DFT results

formula  space group  system  functional  remark  result
AlN(0001) with 75% of the surface Al atoms bearing NH2 and 25% bearing NH3  -  reaction N-H* + Ru(cymene)(chd) → N-Ru(chd)(cymene·H)* (Ru(cymene)(chd) = (1,3-cyclohexadiene)(p-cymene)ruthenium), surface cell area 1.00 nm², p = 10 Pa  transition-state theory on optB88-vdW//r²SCAN+rVV10  r2SCAN+rVV10 missed its lab check on sticking probabilities; a lower path may exist; crowded by its periodic images; the path runs on past a lower product; the polar slab has an unscreened field; the product can fall back, so it assumes a further step that takes 1 s; with estimated vibrations  log10 of the net rate per site in s⁻¹ at 150 °C, for this reaction in the absence of competing ones -28.1; log10 of the net rate per site in s⁻¹ at 250 °C, for this reaction in the absence of competing ones -25.7; log10 of the net rate per site in s⁻¹ at 350 °C, for this reaction in the absence of competing ones -24.0; log10 of the net rate per site in s⁻¹ at 450 °C, for this reaction in the absence of competing ones -22.8
periclase (magnesium monoxide)  -  interstitial Pt atom (Pt_i), under the most favourable growth conditions for the dopant, Δμ_Pt = 0 eV relative to the elemental phase  r²SCAN with HSE06 band edges  a lower state may be missing; not checked against measurements  defect formation energy at the valence band maximum (q = +1) 7.74 eV; defect formation energy at the valence band maximum (q = 0) 10.53 eV; formation energy with the Fermi level at midgap 10.53 eV
TS1 (aqueous B–O cleavage by HF2⁻, B(OH)2-OB(OH)2 cluster model of B2O3)  -  3 further explicit waters, etchant at 1 mol/L, associative path; at this point: B-F forms and H transfer  B3LYP-D4/C-PCM  -  length of the B–O bond to the leaving group 1.414 Å; magnitude of the imaginary vibrational frequency 260 cm⁻¹; length of the forming B–F bond 1.925 Å; ∠(forming bond, bond to LG) 100 deg
orthorhombic Ca2AgSi3  Fmmm  r²SCAN geometry, a < b < c setting  r²SCAN + SOC + Boltzmann transport with a constant mean free path  not checked against measurements  orbital MR (B ⊥ I, Bλ = 100 T nm, three-axis average) 0.69 %; orbital MR (B ⊥ I, Bλ = 1000 T nm, three-axis average) 34 %; three-axis-averaged longitudinal orbital magnetoresistance at Bλ = 100 T·nm 0.14 %; three-axis-averaged longitudinal orbital magnetoresistance at Bλ = 1000 T·nm 2.6 %
amorphous In-Ga oxide (In:Ga = 1:5)  -  O atom (bonded to 1 In and 2 Ga at 1.83 to 2.18 Å), defect-free, quenched sample 2  r²SCAN with semicore states  such values missed their lab check; a learned potential made the glass  ¹⁷O NMR quadrupolar coupling parameter C_Q 6.14 MHz
non-crystalline In–Ga–Zn oxide with [In]:[Ga]:[Zn] = 10:1:1  -  O atom (bonded to 2 In, 1 Ga and 1 Zn at 1.87 to 2.43 Å), quenched structure 4, no defects  LAK on r²SCAN geometries  such values missed their lab check; a learned potential made the glass  ¹⁷O NMR quadrupolar coupling parameter C_Q 1.84 MHz
OH-terminated amorphous SiO2 (4.1 OH nm⁻²)  -  reaction Ru(tmm)(CO)3 → Ru(tmm)(CO)2* + CO (Ru(tmm)(CO)3 = tricarbonyl(trimethylenemethane)ruthenium), surface cell area 1.45 nm²  HSE06-D3(BJ)//r²SCAN+rVV10  r2SCAN+rVV10 missed its lab check on barriers; one patch of a glass that a learned potential made; the saddle may be that of another motion; the slab has a lower form  transition-state energy referenced to the reactants at infinite separation 0.94 eV
Au_2 cluster adsorbed on a freestanding MoS2 monolayer with a top-side S vacancy concentration of 1/16  -  lowest-lying isomer found, unreacted with the support  HSE06+D3(BJ)//r²SCAN+rVV10  the same calculation in r2SCAN+rVV10 missed its lab check  E_bind per atom, free-atom reference (positive = stable) 2.73 eV
the gas-phase oxidative addition Co(CH2CHCH2)(CO)2 + HCl → CoH(CH2CHCH2)Cl(CO)2  -  -  r²SCAN-D4//ωB97X-D3(BJ)  the same calculation in ωB97M-V missed its lab check on activation energies  enthalpy barrier at 298 K with respect to the free reactants on the singlet potential energy surface 12.8 kJ mol⁻¹
Cu monomer on Ti(0001)  -  unreacted with the surface  r²SCAN+rVV10  this method missed its lab check; the slab's magnetism may be an artefact  binding energy relative to the free atom (positive = bound) 3.61 eV
sapphire (aluminum(III) oxide)  -  substitutional Br on the O site (Br_O), spin-polarized, total moment 1 μB at charge state +2 and 0 μB at charge state +1, not the lowest-energy structure but a metastable one at charge state +1  DD-r²SCAN  one charge is never the lowest (negative U); such values missed their lab check  lattice relaxation energy in charge state +2, starting from the relaxed structure of charge state +1 1.42 eV; Huang–Rhys factor S for relaxation in charge state +2 from the geometry of charge state +1 25; effective mode energy in charge state +2, one-dimensional +2/+1 configuration coordinate 49 meV; lattice relaxation energy in charge state +1, starting from the relaxed structure of charge state +2 1.59 eV; Huang–Rhys factor S for relaxation in charge state +1 from the geometry of charge state +2 26; effective mode energy in charge state +1, one-dimensional +2/+1 configuration coordinate 53 meV
tetragonal P42/nmc Hf0.5Zr0.5O2 with Ti substituting 6.25% of the cations  -  fully relaxed Hf15Zr15Ti2O64 supercell, one special quasi-random structure  r²SCAN+rVV10  not checked against measurements; the cell is held, and may deform if free  average ion-clamped dielectric constant ε∞ 4.99
bare Cu(111)  -  reaction [C5H9O2]* + HfCp(NMe2)3 → NMe2* + [C5H9O2]Hf(C5H5)(NMe2)2* (HfCp(NMe2)3 = (cyclopentadienyl)tris(dimethylamido)hafnium) at a full inhibitor layer of pivalic acid (bound by tBuCOOH → C5H9O2* + ½ H2; 3.4 per nm²), less one molecule per cell,, 1.48 nm² cell, gas at 10 Pa  transition-state theory on optB88-vdW//r²SCAN+rVV10  not checked against measurements; a lower path may exist; with estimated vibrations  lg(k/s⁻¹) for the reaction starting from the adsorbed state, 250 °C -3.8
Si0.75Ge0.25 (001) 2x1, clean, fully strained to Si, in-plane strain −1.0%  -  reaction PH3(g) → PH2* + H* (dissociative adsorption; PH2 goes to the Si atom and H to the Ge atom) at the two atoms of one dimer (bare Si and bare Ge), 2.36 nm² supercell  transition-state theory on HSE06-D3(BJ)//r²SCAN+rVV10  r2SCAN+rVV10 missed its lab check on barriers; one random arrangement of the alloy  base-10 logarithm of the rate constant (s⁻¹) at 1000 °C, with the adsorbed state as the initial state 8.9
Cu (single atom) / free-standing pristine 1L 1H-TaS2  -  as-landed position, N_sheet = 48 with PBC  rev-vdW-DF2  -  φ on the metal-atom side 5.70 eV
a-Si3N4 with 4.3 NH2/nm² and 4.3 NH/nm²  -  reaction HfI4 → HfI3* + I*, surface cell area 1.16 nm²  r²SCAN+rVV10  this method missed its lab check on barriers; includes a surface proton's move; its edge-sharing tetrahedra may be unusually reactive; one patch of a glass that a learned potential made; the saddle may be that of another motion; the slab has a lower form  energy barrier with respect to the adsorbed state 1.79 eV